First-principles data

Compound & Space group & Case & Method & Substitution energy [eV] \\
\hline
BaSr₂Ga₂Al₃ & P6₃/mmc, #194 & Hg on the Ga site, 1 in 8 & PET-OMat-S (machine-learned potential) & 0.13 \\
SrP₄ & P-1, #2 & K on the Sr site, 1 in 6 & PBEsol & 2.02 \\